First-principles data

Compound	Symmetry	System	Method	Remark	γ_surf [J m-2]	experiment
(001)-oriented γ-CuTi-type ZrAg surface	-	13.1 Å thick film	MEAM (force field)	-	2.54	-
(100)-oriented intermetallic Fe3PtNi2 surface	C2/m	7.7 Å thick film	DFT-PBEsol	-	2.58	-
(11-20)-oriented intermetallic AgAl surface	R-3m	10.2 Å thick film	DFT-PBEsol	-	1.05	-
(100)-oriented Al2BN3 surface	Cmc2_1	4.5 Å thick film	r²SCAN+D4	-	3.18	-
titanium molybdenum silicide (TiMoSi2)	P2_1/m	(010) surface, 4.0 Å thick film	SevenNet-0 (machine-learned potential)	-	1.56	-
hafnium zirconium titanium nitride (HfZrTiN3)	P3m1	(11-20) surface, 4.7 Å thick film	SevenNet-0 (machine-learned potential)	-	2.37	-
(11-20)-oriented InGaPAs surface	R3m	6.2 Å thick film	DFT-r2SCAN	doubtful: it includes the strain energy of another functional's geometry	0.66	-
(010)-oriented CoNiGeSi surface	Pmc2_1	5.8 Å thick film	DFT-PBE	doubtful: it includes the strain energy of another functional's geometry	2.16	-
(110)-oriented chalcopyrite silver indium sulfide surface	I-42d	4.2 Å thick film	DFT-r2SCAN	-	0.39	-
(010)-oriented tin monosulfide surface	Pnma	8.0 Å thick film	DFT (LDA)	doubtful: it includes the strain energy of another functional's geometry	0.52	-
CuInO2	P3m1	(11-20) surface, 3.5 Å film	MACE-MPA-0 (machine-learned potential)	-	0.44	-
(10-10)-oriented intermetallic AuCu3Sn4 surface	P-3m1	3.6 Å thick film	DFT-r2SCAN	-	0.65	-
(010)-oriented zirconium dioxide surface	Pnma	3.4 Å thick film	DFT-PBEsol	-	1.00	ZrO2 (monoclinic, P21/c): mean surface energy 3.4 J/m² (surface enthalpy, anhydrous surface, averaged over facets, calorimetry on nanoparticles)
β-brass (CuZn)	Pm-3m	(110) surface, 6.2 Å thick film	DFT-PBEsol	-	1.36	-
(11-20)-oriented intermetallic LaY surface	R3m	5.5 Å thick film	PET-OMat-S (machine-learned potential)	-	0.84	-
(100)-oriented intermetallic AlCu surface	C2/m	3.8 Å thick film	DFT-PBEsol	-	1.43	-
(111)-oriented cesium tin(IV) chloride surface	Fm-3m	11.5 Å thick film	revPBE	doubtful: it includes the strain energy of another functional's geometry	-0.06	-
(10-10)-oriented wurtzite aluminum nitride surface	P6_3mc	8.1 Å thick film	DFT-PBEsol	-	2.31	-
magnesium cadmium sulfide (MgCdS2)	R3m	(11-20) surface, 8.1 Å thick film	DFT-PBEsol	-	0.52	-
(100)-oriented SnSi2CGe2 surface	Imm2	7.7 Å thick film	DFT-PBEsol	doubtful: it includes the strain energy of another functional's geometry	1.18	-
(001)-oriented rutile tin dioxide surface	P4_2/mnm	8.0 Å thick film	PET-OMat-S (machine-learned potential)	-	1.85	-
(11-20)-oriented MgSnSSe surface	R3m	5.9 Å thick film	PET-OMAD-S (machine-learned potential)	-	0.45	-
(0001)-oriented intermetallic TiTa2 surface	P-3m1	14.1 Å thick film	EAM (force field)	-	2.36	-
Ga2AlPAs2	P3m1	(11-20) surface, 8.0 Å film	DFT-PBE	-	0.64	-
(111)-oriented cubic strontium fluoride surface	Fm-3m	6.7 Å thick film	PBEsol+D3(BJ)	-	0.69	surface energy 0.42 J/m² (single crystal, (111) face, cleavage)
(001)-oriented intermetallic RhNi2Al3 surface	C2/m	6.2 Å thick film	MACE-MPA-0 (machine-learned potential)	-	1.45	-
(110)-oriented iron monoaluminide surface	Pm-3m	6.1 Å thick film	MACE-MPA-0 (machine-learned potential)	-	1.84	-
(100)-oriented Cd2Hg3SeTe4 surface	Imm2	6.8 Å thick film	DFT-PBEsol	-	0.24	-
(0001)-oriented ilmenite cadmium metastannate surface	R-3	5.0 Å thick film	DFT-PBEsol	-	0.58	-
titanium tantalum nitride (TiTaN2)	P-3m1	(10-10) surface, 10.2 Å thick film	DFT-PBEsol	doubtful: it includes the strain energy of another functional's geometry	2.12	-
(110)-oriented zinc blende gallium phosphide surface	F-43m	9.6 Å thick film	PBEsol+D3(BJ)	-	1.16	surface energy 1.9 J/m² (zinc-blende, (110) face)
(0001)-oriented intermetallic TaW3 surface	R-3m	5.6 Å thick film	EAM (force field)	-	3.11	-